Relaxed structures from a DFT study of C on In's site at the In core of the 90° Shockley partial in InP (F-43m)

They can include metastable forms and reference structures, such as a clean host or a free molecule. Learned potentials proposed many of the starting structures, and made any amorphous part.

The defect in the dipole's cell (CIn287P288, charge +3), relaxed in r2SCAN:
576
Lattice="20.4103 -20.5032 0.021 22.9027 20.5032 -0.0398 0 0 16.707" pbc="T T T"
P 11.417 -10.67 0.025
In 21.088 -9.823 0.004
P 21.136 -7.262 0.007
P 28.308 -7.287 0.006
In 23.546 -6.402 0.004
In 30.703 -6.434 0.028
In 8.988 -6.333 0.019
P 30.781 -3.869 0.014
P 37.696 -3.927 0
P 23.689 -3.841 0
P 8.926 -3.735 0.006
In 3.973 -2.979 0.008
In 18.922 -2.985 -0.002
In 26.099 -2.968 -0.007
P 36.884 2.938 -0.009
P 22.054 2.987 -0.009
P 14.981 3.092 0.047
In 10.322 3.829 -0.006
In 17.373 3.911 0.022
In 24.482 3.864 -0.011
P 17.431 6.444 0.02
P 24.598 6.421 -0.003
P 31.882 6.357 0.04
In 34.306 7.245 -0.005
In 12.661 7.263 0.002
In 19.832 7.288 0.003
In 27.022 7.271 0.002
P 12.65 9.791 -0.003
P 19.839 9.835 0.009
P 27.064 9.839 -0.005
In 15.045 10.632 0.042
In 22.238 10.697 -0.007
In 29.484 10.701 0.008
P 22.189 13.256 -0.014
P 29.473 13.28 -0.015
In 17.394 14.029 -0.001
In 24.593 14.108 -0.02
In 19.642 17.496 -0.034
In 31.865 3.776 0.113
P 15.007 13.175 0.093
In 14.584 0.575 0.207
In 33.185 -3.087 0.292
P 33.933 -0.614 0.903
In 12.1 0.669 1.56
P 36.009 -0.625 1.74
P 12.736 -3.689 1.921
In 12.665 -6.293 2.026
P 30.035 -0.5 2.01
P 22.919 -0.429 2.043
In 25.372 0.44 1.988
In 40.876 0.457 2.015
In 9.084 7.252 2.027
In 23.231 17.517 2.044
P 22.887 20.069 1.996
P 17.638 -17.498 2.081
In 20.048 -16.642 2.079
P 19.919 -14.088 2.089
P 27.087 -14.031 2.067
In 15.03 -13.263 2.099
In 22.322 -13.236 2.084
P 15.034 -10.678 2.098
P 22.287 -10.681 2.09
P 29.464 -10.71 2.076
In 31.861 -9.892 2.097
In 10.212 -9.77 2.114
In 17.463 -9.822 2.096
In 24.686 -9.821 2.086
P 31.847 -7.36 2.098
P 17.512 -7.251 2.097
P 24.719 -7.268 2.092
P 10.233 -7.172 2.104
In 19.942 -6.406 2.096
In 27.122 -6.43 2.087
P 27.221 -3.872 2.082
P 5.25 -3.806 2.099
P 20.089 -3.842 2.096
In 36.515 -3.137 2.103
In 15.268 -2.952 2.066
In 22.52 -2.972 2.084
In 29.617 -3.042 2.097
In 7.67 -2.918 2.131
P 15.889 -0.46 2.127
P 7.328 -0.362 2.14
In 4.833 0.44 2.076
In 18.27 0.437 2.105
P 4.401 2.976 2.064
P 18.504 2.987 2.097
P 25.7 2.987 2.063
P 11.428 3.058 2.11
In 35.546 3.718 2.079
In 28.159 3.82 2.074
In 6.73 3.947 2.067
In 20.906 3.862 2.089
In 13.794 3.98 2.109
P 35.509 6.318 2.069
P 21.004 6.416 2.091
P 28.24 6.39 2.082
P 13.849 6.496 2.106
In 30.674 7.235 2.131
In 16.259 7.284 2.113
In 23.409 7.285 2.087
P 16.251 9.821 2.125
P 23.44 9.844 2.083
P 30.705 9.822 2.095
In 18.644 10.674 2.1
In 25.852 10.701 2.082
P 18.591 13.224 2.097
P 25.823 13.267 2.069
In 20.977 14.094 2.077
In 28.238 14.129 2.076
P 20.846 16.65 2.055
In 34.227 -6.534 2.227
P 33.032 2.882 2.252
P 34.167 -3.998 2.414
In 32.343 0.414 2.65
P 12.324 -0.461 3.863
P 39.591 -0.426 4.039
In 28.81 0.422 4.045
In 37.101 0.434 3.986
In 11.617 -2.925 4.104
P 3.566 -0.446 4.107
P 26.416 -0.445 4.139
In 1.15 0.438 4.116
P 14.938 2.978 4.146
P 36.861 2.977 4.147
In 39.299 3.851 4.127
P 10.268 6.498 4.144
P 24.448 16.653 4.134
In 19.644 17.535 4.13
P 21.23 -17.517 4.171
In 23.618 -16.65 4.174
P 16.278 -14.088 4.186
P 23.511 -14.101 4.175
In 18.701 -13.238 4.179
In 25.894 -13.229 4.177
P 11.418 -10.68 4.193
P 18.674 -10.674 4.185
P 25.857 -10.687 4.178
In 28.258 -9.877 4.165
In 13.827 -9.763 4.175
In 21.091 -9.826 4.183
P 21.132 -7.265 4.186
P 28.254 -7.339 4.176
P 13.852 -7.169 4.155
In 30.662 -6.588 4.191
In 16.309 -6.378 4.187
In 23.543 -6.406 4.182
In 9.022 -6.26 4.196
P 30.639 -4.068 4.169
P 37.71 -3.893 4.204
P 16.427 -3.812 4.191
P 23.673 -3.847 4.179
P 9.059 -3.645 4.194
In 3.947 -2.993 4.174
In 18.898 -2.975 4.183
In 26.086 -2.997 4.172
P 19.364 -0.442 4.216
In 14.712 0.417 4.198
In 21.796 0.438 4.172
P 29.347 2.941 4.187
P 22.087 2.988 4.169
P 7.87 3.134 4.152
In 17.332 3.85 4.179
In 24.508 3.856 4.158
In 10.252 3.975 4.201
P 31.876 6.349 4.243
P 17.417 6.4 4.193
P 24.615 6.418 4.167
In 34.307 7.232 4.163
In 12.662 7.318 4.19
In 19.817 7.262 4.18
In 27.035 7.277 4.168
P 12.648 9.846 4.185
P 19.833 9.814 4.182
P 27.078 9.847 4.165
In 15.059 10.634 4.22
In 22.231 10.683 4.173
In 29.499 10.721 4.175
P 22.18 13.241 4.163
P 29.506 13.307 4.158
In 17.401 14.056 4.191
In 24.581 14.095 4.155
In 8.31 0.622 4.314
In 31.846 3.767 4.334
P 15.032 13.167 4.27
In 32.924 -3.12 4.492
P 32.243 -0.632 5.131
In 10.784 0.591 5.549
P 30.163 -0.636 5.953
P 36.133 -0.494 6.132
In 40.834 0.441 6.137
In 29.582 -3.133 6.246
In 7.603 -2.94 6.249
P 6.959 -0.448 6.217
P 4.368 2.983 6.249
P 11.453 3.002 6.225
In 13.83 3.887 6.229
P 13.845 6.43 6.249
In 9.053 7.31 6.229
P 25.8 13.238 6.242
In 20.977 14.1 6.248
In 28.211 14.09 6.237
P 20.839 16.659 6.222
In 23.225 17.524 6.218
P 22.875 20.078 6.169
P 17.611 -17.51 6.26
In 20.026 -16.654 6.264
P 19.91 -14.098 6.27
P 27.081 -14.052 6.278
In 15.067 -13.198 6.276
In 22.317 -13.247 6.271
P 22.284 -10.691 6.273
P 29.454 -10.662 6.27
P 15.037 -10.62 6.278
In 31.857 -9.856 6.295
In 10.211 -9.783 6.28
In 17.472 -9.802 6.274
In 24.684 -9.833 6.275
P 24.71 -7.281 6.273
P 31.848 -7.324 6.305
P 10.229 -7.192 6.275
P 17.511 -7.237 6.279
In 27.118 -6.47 6.278
In 19.942 -6.398 6.276
In 12.664 -6.312 6.277
P 5.2 -3.856 6.254
P 27.191 -3.913 6.269
P 20.079 -3.837 6.279
P 12.736 -3.721 6.288
In 15.246 -2.95 6.304
In 22.513 -2.975 6.271
In 36.511 -3.041 6.276
P 22.901 -0.432 6.29
In 4.598 0.429 6.251
In 18.169 0.44 6.291
In 25.326 0.452 6.261
P 18.499 2.984 6.263
P 25.673 2.996 6.264
In 28.119 3.847 6.25
In 35.644 3.847 6.278
In 6.72 3.913 6.255
In 20.908 3.851 6.254
P 21.006 6.407 6.265
P 28.225 6.408 6.266
P 35.558 6.411 6.254
In 16.243 7.269 6.276
In 23.411 7.27 6.256
In 30.659 7.255 6.308
P 16.247 9.81 6.304
P 23.434 9.828 6.259
P 30.697 9.831 6.27
In 18.643 10.661 6.269
In 25.846 10.677 6.254
P 18.597 13.209 6.268
In 34.241 -6.516 6.372
P 15.723 -0.416 6.359
P 33.222 2.943 6.431
P 34.194 -3.976 6.487
In 33.848 0.465 6.818
P 10.44 -0.531 7.864
In 29.116 0.431 8.196
In 37.372 0.406 8.169
P 8.853 -3.838 8.343
In 3.952 -2.996 8.343
In 26.1 -2.971 8.349
In 11.272 -2.941 8.288
P 26.623 -0.44 8.268
P 39.766 -0.446 8.274
In 1.113 0.429 8.342
In 8.119 0.427 8.278
P 36.884 2.939 8.347
P 7.936 2.988 8.294
P 29.385 2.972 8.316
P 15.043 3.146 8.332
In 17.42 3.941 8.35
In 39.296 3.86 8.323
In 10.264 3.962 8.261
P 10.261 6.478 8.306
In 12.665 7.286 8.322
In 34.307 7.25 8.348
P 12.654 9.814 8.344
P 27.047 9.817 8.35
In 22.242 10.698 8.347
P 29.433 13.231 8.334
P 22.182 13.254 8.339
In 24.584 14.099 8.329
P 24.449 16.657 8.308
In 19.646 17.5 8.321
P 21.23 -17.52 8.357
In 23.62 -16.652 8.364
P 16.281 -14.082 8.361
P 23.522 -14.099 8.364
In 18.701 -13.234 8.36
In 25.907 -13.213 8.37
P 11.415 -10.663 8.377
P 18.675 -10.671 8.361
P 25.884 -10.668 8.368
In 13.824 -9.753 8.379
In 21.09 -9.822 8.359
In 28.291 -9.846 8.38
P 21.136 -7.261 8.361
P 28.312 -7.291 8.373
P 13.852 -7.157 8.392
In 8.94 -6.398 8.36
In 16.311 -6.38 8.375
In 23.547 -6.401 8.36
In 30.705 -6.436 8.388
P 30.784 -3.871 8.37
P 37.699 -3.921 8.354
P 16.436 -3.814 8.395
P 23.688 -3.84 8.355
In 18.898 -2.979 8.376
P 3.547 -0.45 8.387
P 19.263 -0.434 8.411
In 21.703 0.44 8.367
In 14.716 0.628 8.441
P 22.045 2.985 8.363
In 24.474 3.857 8.353
P 24.589 6.412 8.356
P 31.882 6.358 8.393
P 17.454 6.47 8.362
In 19.85 7.3 8.354
In 27.013 7.255 8.358
P 19.845 9.845 8.362
In 15.05 10.647 8.39
In 29.466 10.666 8.361
P 15.011 13.189 8.446
In 17.398 14.037 8.352
In 31.865 3.777 8.467
In 33.187 -3.086 8.647
In 12.068 0.87 9.069
P 33.938 -0.614 9.255
P 36.013 -0.628 10.094
P 11.451 3.015 10.304
P 17.633 -17.503 10.442
In 20.041 -16.645 10.446
P 19.916 -14.092 10.446
P 27.109 -14.102 10.445
In 22.317 -13.237 10.445
P 15.033 -10.675 10.448
P 22.287 -10.683 10.445
In 24.685 -9.821 10.448
P 24.722 -7.269 10.446
In 27.125 -6.433 10.449
P 27.226 -3.875 10.436
P 5.202 -3.844 10.443
In 7.621 -2.993 10.449
In 22.52 -2.975 10.44
P 30.044 -0.502 10.362
P 22.913 -0.432 10.426
In 25.367 0.439 10.352
In 40.865 0.451 10.393
P 4.425 2.971 10.424
P 25.695 2.985 10.425
In 35.546 3.72 10.434
In 28.156 3.818 10.431
In 6.794 3.86 10.383
In 13.785 3.996 10.357
P 35.507 6.32 10.423
P 28.238 6.386 10.439
P 13.844 6.507 10.429
In 9.099 7.213 10.443
In 16.255 7.287 10.445
In 23.396 7.272 10.445
P 23.426 9.831 10.44
In 25.838 10.683 10.436
P 25.8 13.246 10.423
In 20.975 14.09 10.432
In 28.213 14.095 10.423
P 20.843 16.646 10.412
In 23.229 17.511 10.4
P 22.873 20.062 10.4
In 15.027 -13.26 10.45
P 29.469 -10.742 10.465
In 31.863 -9.908 10.457
In 10.214 -9.77 10.469
In 17.462 -9.822 10.451
P 31.847 -7.373 10.458
P 17.514 -7.252 10.458
P 10.223 -7.173 10.454
In 19.944 -6.408 10.451
In 12.621 -6.186 10.456
P 20.091 -3.846 10.455
P 12.626 -3.525 10.454
In 36.516 -3.142 10.459
In 29.622 -3.044 10.452
In 15.195 -2.918 10.452
P 7.244 -0.442 10.486
In 4.77 0.428 10.454
In 18.12 0.443 10.521
P 18.458 2.985 10.464
In 20.877 3.851 10.456
P 20.987 6.406 10.451
In 30.674 7.232 10.486
P 16.247 9.823 10.474
P 30.704 9.818 10.45
In 18.641 10.674 10.452
P 18.588 13.222 10.452
In 34.226 -6.539 10.584
P 15.654 -0.393 10.577
P 33.033 2.883 10.605
P 34.167 -4.002 10.769
In 32.35 0.413 11.003
In 37.091 0.429 12.344
P 39.577 -0.436 12.406
In 28.82 0.423 12.395
P 21.251 -17.52 12.53
In 23.642 -16.655 12.526
P 16.276 -14.097 12.533
P 23.514 -14.107 12.532
In 18.695 -13.244 12.532
In 25.9 -13.247 12.521
P 18.676 -10.683 12.533
P 25.861 -10.703 12.531
In 28.261 -9.89 12.536
In 13.826 -9.764 12.522
In 21.089 -9.831 12.533
P 28.255 -7.351 12.537
P 21.139 -7.273 12.533
P 13.857 -7.166 12.502
In 30.662 -6.597 12.548
In 16.312 -6.365 12.539
In 23.545 -6.407 12.531
In 9.004 -6.301 12.543
P 30.64 -4.076 12.524
P 23.682 -3.852 12.526
P 16.421 -3.796 12.535
P 8.979 -3.696 12.544
In 3.946 -3.009 12.53
In 18.894 -2.978 12.535
In 26.091 -2.995 12.521
P 3.603 -0.457 12.525
P 26.431 -0.447 12.488
In 1.172 0.436 12.507
In 21.742 0.435 12.532
In 8.478 0.515 12.504
P 29.35 2.942 12.541
P 7.97 3.005 12.497
P 14.836 3.045 12.484
P 22.061 2.982 12.531
P 36.856 2.973 12.502
In 10.376 3.738 12.5
In 24.49 3.849 12.515
In 39.294 3.844 12.482
In 17.294 3.856 12.542
P 10.315 6.305 12.521
P 17.383 6.401 12.545
P 24.604 6.411 12.524
In 34.307 7.233 12.518
In 12.659 7.267 12.536
In 19.796 7.255 12.538
In 27.026 7.268 12.523
P 12.64 9.799 12.543
P 19.821 9.807 12.538
P 27.068 9.838 12.52
In 22.221 10.676 12.53
In 29.489 10.707 12.529
P 22.175 13.234 12.52
P 29.486 13.291 12.511
In 17.393 14.042 12.547
In 24.577 14.088 12.512
P 24.446 16.647 12.493
In 19.641 17.526 12.488
P 11.417 -10.677 12.551
P 37.706 -3.905 12.561
In 11.403 -2.688 12.644
P 19.285 -0.436 12.59
In 14.335 0.559 12.571
P 31.876 6.35 12.599
In 15.048 10.608 12.574
P 15.024 13.145 12.626
In 31.847 3.769 12.688
In 32.925 -3.126 12.847
P 11.426 0.007 12.964
P 32.246 -0.637 13.484
P 30.166 -0.638 14.305
P 36.124 -0.502 14.487
In 40.833 0.438 14.494
P 22.875 20.071 14.534
P 17.615 -17.512 14.611
In 20.032 -16.657 14.614
P 19.906 -14.101 14.621
P 27.108 -14.075 14.607
In 15.069 -13.216 14.621
In 22.31 -13.247 14.619
P 22.279 -10.692 14.623
P 29.469 -10.726 14.618
P 15.047 -10.644 14.609
In 10.212 -9.782 14.641
In 17.476 -9.813 14.619
In 24.676 -9.831 14.615
P 24.708 -7.281 14.622
P 10.225 -7.185 14.633
P 17.527 -7.249 14.612
In 27.113 -6.463 14.626
In 19.954 -6.407 14.619
In 12.661 -6.327 14.609
P 27.19 -3.909 14.621
P 5.208 -3.837 14.622
P 20.096 -3.849 14.613
P 12.755 -3.726 14.572
In 29.582 -3.132 14.597
In 7.619 -2.976 14.615
In 22.524 -2.982 14.615
In 36.507 -3.049 14.631
In 15.245 -2.92 14.637
P 7.284 -0.421 14.564
P 22.915 -0.44 14.611
In 4.801 0.44 14.575
In 18.015 0.438 14.633
In 25.335 0.454 14.6
C 11.237 0.731 14.626
P 11.378 2.564 14.646
P 4.434 2.978 14.587
P 18.441 2.974 14.624
P 25.677 2.997 14.611
In 13.802 3.798 14.647
In 20.869 3.84 14.612
In 28.122 3.849 14.601
In 35.64 3.844 14.632
In 6.79 3.893 14.578
P 13.786 6.349 14.625
P 20.987 6.399 14.619
P 28.227 6.41 14.619
P 35.556 6.406 14.608
In 9.1 7.232 14.572
In 16.203 7.218 14.644
In 23.399 7.266 14.611
P 23.432 9.827 14.614
P 30.697 9.836 14.626
In 18.621 10.637 14.627
In 25.845 10.682 14.609
P 18.588 13.189 14.624
P 25.81 13.247 14.599
In 20.969 14.089 14.604
In 28.224 14.1 14.598
P 20.84 16.651 14.579
In 23.228 17.519 14.578
In 31.858 -9.88 14.65
P 31.846 -7.345 14.66
In 34.237 -6.529 14.727
P 15.479 -0.355 14.689
In 30.659 7.259 14.664
P 16.222 9.767 14.661
P 34.19 -3.988 14.843
P 33.22 2.94 14.785
In 33.843 0.463 15.174
P 10.808 -0.187 16.08
In 11.359 -2.878 16.526
In 29.117 0.432 16.546
In 37.364 0.405 16.518
P 39.756 -0.451 16.623
P 26.625 -0.439 16.612
P 10.289 6.37 16.648
P 21.251 -17.519 16.695
In 23.642 -16.654 16.698
P 16.28 -14.084 16.714
P 23.524 -14.1 16.701
In 18.7 -13.234 16.712
In 25.901 -13.204 16.684
P 18.673 -10.672 16.712
P 25.88 -10.66 16.7
In 13.84 -9.799 16.709
In 28.289 -9.842 16.7
P 13.888 -7.218 16.682
In 16.331 -6.392 16.7
P 16.467 -3.827 16.692
P 3.651 -0.424 16.682
P 19.289 -0.441 16.667
In 1.18 0.434 16.662
In 21.721 0.441 16.672
In 8.275 0.557 16.683
P 29.386 2.972 16.666
P 7.923 3.057 16.69
In 39.297 3.858 16.673
P 24.469 16.669 16.667
